Calculations on In4Al3P6Sb (space group R3m) with HSE06 yield an electron effective mass of 0.13 mₑ.
Calculations on Si2H7N3O2 (space group P-1) with r2SCAN+D3(BJ) (remark: doubtful) yield an electron effective mass of 3.00 mₑ.
Calculations on Be2Zn3Se5 (space group R3m) with PBEsol yield an electron effective mass of 0.14 mₑ.
Experiment gives SiO2 (amorphous) an electron mass of 0.5 m_e (film, tunnelling effective mass, thermally grown thin oxide, Fowler-Nordheim tunnelling). Calculations on SiO2 (space group P21) (strained +4.5% in shear between [100] and [010]) with PBEsol yield an electron effective mass of 0.55 mₑ.
Calculations on MgAlGaHfO6 (space group R3) with PBEsol yield an electron effective mass of 0.40 mₑ.
With PBEsol, we obtain for Bi2In2Se3Te3 (space group R3m) an electron effective mass of 0.23 mₑ.
With r2SCAN+D3(BJ), we obtain for CSe2 (space group P42/mnm) (at p = 1 GPa) (remark: doubtful) an electron effective mass of 0.81 mₑ.
With LDA, we obtain for Al3N2As (space group Cmc21) an electron effective mass of 0.34 mₑ.
With r2SCAN+rVV10, we obtain for Nb2Re2S7Te (space group Pm) (+1.5% axial strain along [010] at fixed cross-section) an electron effective mass of 2.13 mₑ.
With PBEsol, we obtain for NaP3O8 (space group C2/m) an electron effective mass of 0.70 mₑ.
Calculations on C2H8N4O3 (space group P21/c) (at p = 0.5 GPa) with vdW-DF-C09 yield an electron effective mass of 3.48 mₑ.
With r2SCAN, we obtain for In7P4As3 (space group R3m) (R3m order with 29% unlike pairs) an electron effective mass of 0.04 mₑ.
As measured, Ne (solid, Fm-3m) has an electron mass of 0.5 m_e (from Wannier series of CH3I impurity, impurity exciton spectra). With HSE06+D3, we obtain for Ne (space group Fm-3m) an electron effective mass of 0.76 mₑ.
Calculations on AuSb3O6 (space group P2/m) (at p = 5 GPa) with WC yield an electron effective mass of 1.09 mₑ.
When InP (F-43m) is measured, the electron mass is 0.077 m_e (at Γ). Calculations on zinc-blende InP with PBEsol yield an electron effective mass of 0.05 mₑ.
Calculations on GeSSe (space group Ima2) (constrained to the SiSSe lattice) with rVV10 yield an electron effective mass of 0.48 mₑ.
With LDA, we obtain for CaAt2 (space group P-3m1) (+2% (0001) biaxial strain) an electron effective mass of 0.20 mₑ.
With r2SCAN, we obtain for Cs2PbHgCl6 (space group Fm-3m) (-2.4% [111] uniaxial strain) (remark: doubtful) an electron effective mass of 0.29 mₑ.
With PBEsol, we obtain for AgSeO2F (space group P21/m) an electron effective mass of 0.68 mₑ.
With LDA, we obtain for CsHI2 (space group I4/mcm) (-1.5% [100] uniaxial strain) an electron effective mass of 0.70 mₑ.
With r2SCAN+rVV10, we obtain for Cs2ScAgH6 (space group Fm-3m) an electron effective mass of 1.28 mₑ.
Calculations on cubic Y2O3 (space group Ia-3) with r2SCAN yield an electron effective mass of 0.55 mₑ.
With r2SCAN, we obtain for Cs3Tl2GaO6 (space group C2/m) (+1.5% biaxial strain in the (010) plane, other dimensions held) an electron effective mass of 0.30 mₑ.
Calculations on CsBe4As3 (space group P4/mmm) (+3% axial strain along [001] at fixed cross-section) with PBEsol+D3 yield an electron effective mass of 0.36 mₑ.